crystal  symmetry  case  method  remark  result
Ir2ZnAl  P4/mmm  -  PBEsol  -  volume 13 Å³/atom
TiGaSi  Cmcm  under uniaxial strain of +0.8% in the [010] direction  CHGNet 0.3.0 (machine-learned potential)  without LO-TO splitting  highest zone-center phonon frequency 363 cm-1
VCuAu2  I-4m2  -  MACE-MPA-0 (machine-learned potential)  not the ground state; without LO-TO splitting  highest zone-center phonon frequency 173 cm-1
Ag2CdVTe4  I-42m  -  TM  -  net magnetic moment 0.1 μB/atom